{"formula": "h-BN", "case": "oxygen on the nitrogen site neighboring a nitrogen antisite on the boron site, at the measured lattice, charge 0, spin 1/2, about Cs symmetry, nucleus: B with 3 N at 1.46 to 1.48 Å, 2.49 Å from the atom with the most spin, mean of 2 alike", "xc": "HSE06", "remark": "in a test radical the isotropic part was over 25% off the all-electron value", "boron-11 hyperfine tensor eigenvalue closest to zero [MHz]": 7.40, "principal ¹¹B hyperfine coupling constant with the second-largest absolute value [MHz]": 9.93, "¹¹B hyperfine tensor eigenvalue of largest magnitude [MHz]": 16.8, "core spin-polarisation contribution to the ¹¹B Fermi contact term [MHz]": -3.32}